First-principles data

Within our DFT code (r²SCAN), GaAs doped to 10^17 cm⁻³ with beryllium and grown at 750 °C with the anion chemical potential a fraction 0.6 of the way from the anion-poor to the anion-rich limit is found to have a log10 of the free hole concentration p in cm⁻³ of 16.98, a log₁₀ of the charge carried by compensating defects in e per cm³ of 12.05, a log₁₀ solid solubility (cm⁻³) of 20.64 and a supersaturation Δμ of -1.42 eV.
Within VASP (PBEsol), ZnTe doped to 10^17 cm⁻³ with sodium and grown at 600 °C with the anion chemical potential a fraction 0.9 of the way from the anion-poor to the anion-rich limit is found to have a log10 of the free hole concentration p in cm⁻³ of 18.27, an acceptor level E_A of 0.0447 eV, a log₁₀ of the charge carried by compensating defects in e per cm³ of 14.23 and a supersaturation Δμ of -0.221 eV.
Within VASP (PBEsol with hybrid band edges), GaSb, doped with 10^18.8 cm⁻³ Zn, grown at 400 °C with anion share 0.6 is found to have a log10 of the free hole concentration p in cm⁻³ of 18.80, a log₁₀ of the charge carried by compensating defects in e per cm³ of 13.15, a log₁₀ solid solubility (cm⁻³) of 20.01 and a supersaturation Δμ of -0.399 eV.
diamond (C) containing 10^19.5 B atoms/cm³ after growth at 1700 °C was studied in HSE06 (33% exact exchange in cubic BN) defect energies in mass action, where its log10 of the free hole concentration p in cm⁻³ equals 17.87 and its supersaturation Δμ equals -0.231 eV.
Within our DFT code (r²SCAN), GaAs doped to 10^17 cm⁻³ with zinc and grown at 800 °C with the anion chemical potential a fraction 0 of the way from the anion-poor to the anion-rich limit is found to have a log10 of the free hole concentration p in cm⁻³ of 17.44, an acceptor level E_A of 0.0222 eV and a supersaturation Δμ of -0.970 eV.
WS2 with 5% MoS2, doped with 10^20.46 cm⁻³ Nb, grown at 900 °C with anion share 0.85 was studied in VASP (PBEsol), where its log10 of the free hole concentration p in cm⁻³ equals 20.46 and its supersaturation Δμ equals -0.263 eV.
Within our DFT code (r²SCAN), SiC (polytype 4H, dopant Al, dopant concentration 10^17.5/cm³, growth temp. 1450 °C, anion share 1) is found to have a log10 of the free hole concentration p in cm⁻³ of 17.09, a log₁₀ solid solubility (cm⁻³) of 19.85 and a supersaturation Δμ of -1.42 eV.
Within our DFT code (r²SCAN), GaSe, doped with 10^17.1 cm⁻³ Cd, grown at 800 °C with anion share 1 is found to have a log10 of the free hole concentration p in cm⁻³ of 16.82, a log₁₀ of the charge carried by compensating defects in e per cm³ of 13.23 and a supersaturation Δμ of -0.183 eV.
Within VASP (PBEsol with hybrid band edges), niobium-doped MoS2 containing 30 mol% WS2, with a dopant concentration of 10^20.7 cm⁻³, after growth in 10^−4 bar of hydrogen at 1100 °C and anion share 0.88 followed by annealing at 675 °C (remark: hydrogen from H2 or its compound with the anion, whichever gives it the lower chemical potential) is found to have a log10 of the free hole concentration p in cm⁻³ of 20.70, a log₁₀ solid solubility (cm⁻³) of 20.55 and a supersaturation Δμ of 0.109 eV.
a crystal of CuGaSe2 with lithium doping of 10^18.5 per cm³, thermally annealed at 350 °C following 370 °C growth at anion share 1 and copper share 0.76 under hydrogen at 10^−2 bar was studied in HSE (33% exact exchange) defect energies with mass action, where its log10 of the free hole concentration p in cm⁻³ equals 17.80, its log₁₀ of the charge carried by compensating defects in e per cm³ equals 12.78 and its supersaturation Δμ equals -0.404 eV.
BP doped to 10^17.11 cm⁻³ with carbon and heat-treated at 700 °C following growth at 1050 °C in 10^−1 bar of hydrogen with the anion chemical potential a fraction 0 of the way from the anion-poor to the anion-rich limit was studied in HSE (25% exact exchange, 33% in cubic BN) defect energies in mass action, where its log10 of the free hole concentration p in cm⁻³ equals 17.05, its log₁₀ of the charge carried by compensating defects in e per cm³ equals 15.06 and its supersaturation Δμ equals -0.0175 eV.
InSe doped to 10^17.45 cm⁻³ with cadmium and grown at 650 °C with the anion chemical potential a fraction 0.8 of the way from the anion-poor to the anion-rich limit was studied in our DFT code (r²SCAN), where its log10 of the free hole concentration p in cm⁻³ equals 17.33, its acceptor level E_A equals 0.0587 eV, its log₁₀ solid solubility (cm⁻³) equals 18.10 and its supersaturation Δμ equals -0.151 eV.